crystal & symmetry & functional & result \\
\hline
KSbO3 & Pn-3 & r²SCAN & electrons per atom (filled shells, O 2p) 5.1; band centre from the valence band top (filled shells, O 2p) -1.88 eV \\
Zr3Co2RhGa3 & P-62m, no. 189 & r²SCAN & electrons per atom (filled shells, Zr 4d) 3.1; band centre from the Fermi level (filled shells, Zr 4d) -2.26 eV; electrons per atom (filled shells, Co 3d) 7.8; band centre from the Fermi level (filled shells, Co 3d) -1.96 eV; electrons per atom (filled shells, Rh 4d) 8.3; band centre from the Fermi level (filled shells, Rh 4d) -2.81 eV \\
CoAlF5 & C2/m & r²SCAN+U & electrons per atom (filled shells, Co 3d) 7.1; band centre from the valence band top (filled shells, Co 3d) -2.18 eV; electrons per atom (filled shells, Al 3p) 0.5; band centre from the valence band top (filled shells, Al 3p) -5.39 eV; electrons per atom (filled shells, F 2p) 5.7; band centre from the valence band top (filled shells, F 2p) -3.90 eV \\
C13H13NOS & Pc, no. 7 & r²SCAN+rVV10 & electrons per atom (filled shells, N 2p) 4.1; band centre from the valence band top (filled shells, N 2p) -5.94 eV; electrons per atom (filled shells, S 3p) 4.0; band centre from the valence band top (filled shells, S 3p) -2.15 eV \\
KFeHBP2O9 & P-1, no. 2 & r²SCAN+U & electrons per atom (filled shells, B 2p) 1.1; band centre from the valence band top (filled shells, B 2p) -6.57 eV; electrons per atom (filled shells, P 3p) 1.1; band centre from the valence band top (filled shells, P 3p) -5.20 eV; electrons per atom (filled shells, O 2p) 5.1; band centre from the valence band top (filled shells, O 2p) -2.93 eV \\
MgCoSn2V3(PO4)6 & P1, no. 1 & r²SCAN+U & electrons per atom (filled shells, Co 3d) 7.1; band centre from the valence band top (filled shells, Co 3d) -2.91 eV; electrons per atom (filled shells, Sn 5s) 1.8; band centre from the valence band top (filled shells, Sn 5s) -4.26 eV; electrons per atom (filled shells, Sn 5p) 0.9; band centre from the valence band top (filled shells, Sn 5p) -4.32 eV \\
RhPt2Ag & R-3m, no. 166 & r²SCAN & electrons per atom (filled shells, Rh 4d) 8.2; band centre from the Fermi level (filled shells, Rh 4d) -2.71 eV; electrons per atom (filled shells, Pt 5d) 9.0; band centre from the Fermi level (filled shells, Pt 5d) -3.35 eV; electrons per atom (filled shells, Ag 4d) 9.8; band centre from the Fermi level (filled shells, Ag 4d) -4.59 eV \\
Pd5AuGe & P4/mmm & r²SCAN & electrons per atom (filled shells, Ge 4p) 2.5; band centre from the Fermi level (filled shells, Ge 4p) -4.36 eV \\
Ca2InRh3O8 & R3m & r²SCAN & electrons per atom (filled shells, In 5s) 0.7; band centre from the valence band top (filled shells, In 5s) -6.13 eV; electrons per atom (filled shells, In 5p) 0.7; band centre from the valence band top (filled shells, In 5p) -5.02 eV; electrons per atom (filled shells, Rh 4d) 7.3; band centre from the valence band top (filled shells, Rh 4d) -2.53 eV \\
Ca2RhPt3Ga4 & P-4m2, no. 115 & r²SCAN & electrons per atom (filled shells, Rh 4d) 8.5; band centre from the Fermi level (filled shells, Rh 4d) -2.38 eV; electrons per atom (filled shells, Pt 5d) 9.1; band centre from the Fermi level (filled shells, Pt 5d) -3.72 eV; electrons per atom (filled shells, Ga 4s) 1.3; band centre from the Fermi level (filled shells, Ga 4s) -6.87 eV \\
Li3MnV2Se6 & C2/m & r²SCAN & electrons per atom (filled shells, Mn 3d) 5.3; band centre from the Fermi level (filled shells, Mn 3d) -3.38 eV; electrons per atom (filled shells, V 3d) 3.7; band centre from the Fermi level (filled shells, V 3d) -1.93 eV; electrons per atom (filled shells, Se 4p) 4.9; band centre from the Fermi level (filled shells, Se 4p) -3.11 eV \\
ordered Ba0.75Sr0.25Ag & Pm, no. 6 & r²SCAN & electrons per atom (filled shells, Ba 5p) 6.0; band centre from the Fermi level (filled shells, Ba 5p) -14.42 eV; electrons per atom (filled shells, Ag 4d) 9.9; band centre from the Fermi level (filled shells, Ag 4d) -4.95 eV \\